{"compound": "Ni₂PtCoFe₂", "space_group": "P4mm", "method": "PBEsol", "net magnetization [μB per atom]": 1.43}
{"compound": "Al₃Fe₄Mn", "space_group": "P4/mmm", "system": "uniaxial strain ε = -2% along [001]", "method": "HSE06", "net magnetization [μB per atom]": 1.87}
{"compound": "VNa₂S₂F", "space_group": "C2/m", "system": "shear strain of +2.25% between the [010] and [100] directions", "method": "r2SCAN", "net magnetization [μB per atom]": 0.00}
{"compound": "LuGdO₃", "space_group": "P6₃/mmc", "system": "in the unit cell of GdScO₃", "method": "HSE06", "net magnetization [μB per atom]": 1.40}
{"compound": "CuNiF₆", "space_group": "R-3", "method": "r2SCAN-L", "net magnetization [μB per atom]": 0.12}
{"compound": "IrCo₃TaNb", "space_group": "R3m", "method": "LDA", "net magnetization [μB per atom]": 0.00}
{"compound": "V₂ZrHfO₈", "space_group": "P422", "method": "PBEsol", "net magnetization [μB per atom]": 0.17}
{"compound": "SnGaZnCu₄Mn", "space_group": "P4/mmm", "method": "TM", "net magnetization [μB per atom]": 0.47}
{"compound": "Cu₃RuCa₂O₆", "space_group": "C2/m", "method": "PBEsol", "net magnetization [μB per atom]": 0.22}
{"compound": "FeReGe", "space_group": "P6₃/mmc", "method": "r2SCAN", "net magnetization [μB per atom]": 1.00}
{"compound": "ScVTa2O8", "space_group": "P2", "system": "-3% biaxial strain in the (001) plane", "method": "r2SCAN+SOC", "net magnetization [μB per atom]": 0.17}
{"compound": "Ni₂Ru₂Co", "space_group": "I4mm", "method": "PBEsol", "remark": "doubtful", "net magnetization [μB per atom]": 0.24}